Computed values

Formula & Symmetry & System & Method & Remark & Result \\
\hline
inverse Heusler Fe$_2$NiGa(110) & - & 8.0 Å film & PBEsol+DMFT & - & largest lasting moment of a d shell in the paramagnet 2.575 μB; largest instantaneous moment of a d shell 2.775 μB \\
Ca$_3$Sn(10$\bar{1}$0) & P6$_3$/m & 12.4 Å film & vdW-DF3-opt1 & doubtful: it includes the strain energy of another functional's geometry & surface energy 0.8 J/m² \\
TiRu$_5$Si$_4$(110) & P4/mmm & 4.2 Å film & hybrid DFT (HSE06) & - & work function 4.6 eV \\
WIr3Co2 & - & (110) film, about 8 Å thick (on the ordered crystal's own axes), with Cu for the outermost Co & HISS & - & calculated band gap 0.0 eV \\
AuIn$_8$(110) & I4/mmm & 13.9 Å film & hybrid DFT (HSE06) & - & calculated band gap 0.0 eV \\
RbPt$_2$Se$_2$S & C2/m & - & PET-OMat-S+D3(BJ) (machine-learned potential) & - & shear modulus (Hill average) 14.65 GPa; Young's modulus (Hill average) 38.21 GPa; highest zone-centre vibration of the computed cell 332.0 cm⁻¹; energy of mixing from RbPt2Se3 and RbPt2S3 in the R-3m structure 1.503 meV/atom; Poisson's ratio (Hill average) 0.304; longitudinal speed of sound in a polycrystal 2.666 km/s \\
Hf$_2$Ti$_3$CN$_4$ & I4mm & - & rSCAN & doubtful: it includes the strain energy of another functional's geometry & formation energy -1.8 eV per atom \\
MnCo$_4$ & P$\bar{1}$ & - & DFT (PBEsol) & - & net magnetic moment 1.8 μB per atom \\
CaLaIr & Pnma & - & vdW-DF-C09 & - & density of states within about 0.4 eV of the Fermi level 0.602 states/eV per atom \\
CrTiSiN(11$\bar{2}$0) & R3m & 7.2 Å film & DFT (r2SCAN) & - & mean distance to the nearest neighbour 2.109 Å; distance between the film's outermost nuclei 5.801 Å; shortest distance between two atoms 1.932 Å \\
Pb2Sn2SSe3 & P4mm & (110) surface, 11.9 Å film & PET-OMat-S (machine-learned potential) & - & surface energy 0.1 J/m² \\
Mg2AuZn3 & R-3m & - & hybrid DFT (HSE06) & - & bulk modulus 80 GPa \\
Ga$_2$Al$_4$N$_3$P$_3$ & P3m1 & - & r²SCANh+SOC & - & calculated widest gap near the Fermi level 0.303 eV; calculated gap between filled and empty levels 0.303 eV \\
Rb$_2$CaCl$_2$I$_2$(100) & I4/mmm & 13.3 Å film & r²SCAN+SOC & doubtful: it includes the strain energy of another functional's geometry & surface energy 0.2 J/m² \\
MgLa$_2$HfO$_6$ & P2$_1$/c & S incorporated on the O sublattice (site 1 of 3), 1 in 24 & optB86b-vdW & - & calculated widest gap near the Fermi level 3.950 eV; calculated gap between filled and empty levels 3.950 eV \\
monoclinic AlNbO4 & C2/m & Ta substituting for Al, 1 in 6 & r²SCAN+rVV10 & doubtful: it includes the strain energy of another functional's geometry & substitution energy 2.6 eV \\